r²SCAN predicts that Al15GaIr24La8 (Cmm2) has an atomic volume of 17.5 Å³ per atom.
r2SCAN+rVV10, against HSE06's band edges gives interstitial Mg in Ag2GeSeTe2 (Cmc21) a defect donor level below the conduction band edge of 0.44 eV and an energy separation between the deepest defect level and the nearest band edge of 0.15 eV.
r2SCAN+rVV10 predicts that GdBiTe3 (R3m) has a shear modulus G of 19 GPa and a Young's modulus of 47 GPa.
r2SCAN+rVV10 predicts that Ca6HfO8 (Fm-3m) has a shear modulus G of 76 GPa and a Young's modulus of 186 GPa.
r²SCAN gives a (116) slab of Al4Ge2PdTb2 (I4/mmm) a γ_surf of 1.18 J/m^2.
r²SCAN gives monoclinic HfMo2O8 (C2/c) an elongation of the Wulff shape of 1.24, a flatness of the equilibrium crystal habit of 1.098, a Wulff area ratio A_{hkl}/A_total for the dominant form of 48 %, an average surface energy γ_avg of the Wulff particle of 0.60 J/m^2, a 5 nm particle formation energy of -2.482 eV/atom and a sphericity of the equilibrium crystal shape of 0.88.
r²SCAN predicts that a (110) slab of Mg3O8Ta2 (C2/c) has a γ_surf of 0.85 J/m^2.
r²SCAN gives LiMg3O11P3 (Pnma) a shear modulus G of 56 GPa and a Young's modulus of 140 GPa.